| formula | symmetry | case | functional | remark | calculated smallest direct gap [eV] | lab value |
|---|---|---|---|---|---|---|
| tungsten ditelluride | - | freestanding sheet | HSE06@PBE | doubtful: the step to a band edge, which was taken from another method's bands, may not hold here | 1.793 | - |
| ZrTiS3Se | P3m1 | - | HSE06 | - | 0.957 | - |
| tin monoxide | - | freestanding sheet, +3% uniaxial strain along the shortest lattice vector, other dimensions fixed | MS2 | - | 3.241 | - |
| InGaAl2N4 | P3m1 | (0001) biaxial strain, ε = -1% | PBE+D3 | - | 1.109 | - |
| HfSnS4 | - | freestanding sheet | HSE06 | - | 1.963 | - |
| Cs2SnGeCl6 | Pm | - | PBE0@PBE | - | 5.197 | - |
| ZrGeSiO6 | P2 | at 5 GPa | r2SCAN | - | 5.399 | - |
| NaSr2LaTi4O12 | P-42m | biaxially strained by +1.6% in the (001) plane, cell otherwise fixed | HSE03 | - | 2.974 | - |
| GaAlAs2 | P3m1 | at 20 GPa | r2SCAN | - | 2.145 | - |
| tin diselenide | Fd-3m | - | SCAN | - | 0.743 | SnSe2 (phase not stated): smallest direct gap 1.97 eV (single crystal, 77 K, allowed direct transitions, n-type, optical absorption) |
| InAl2N3 | Cmc21 | (001) biaxial strain, ε = -2% | PBE0@PBE | - | 4.288 | - |
| Ge4SnSiN8 | R3m | (0001) biaxial strain, ε = -1% | HSE06+D3(BJ) | - | 2.847 | - |